## Pd₂Pt₃ (C2/m)
DFT (PBEsol) results
volume per atom: 14.8 Å3/atom

## ordered Mg₀.₅Cd₀.₅Te (R3m), point defect In_Mg, -2% biaxial strain in the (0001) plane (cubic {111}), 1 in 7 substituted
DFT (PBEsol) results
lattice parameter along the a axis: 4.487 angstrom
cell length c: 23.03 angstrom
mean dopant–neighbour distance over the 4 closest atoms: 2.900 angstrom
relative change in volume per atom: 1.311 %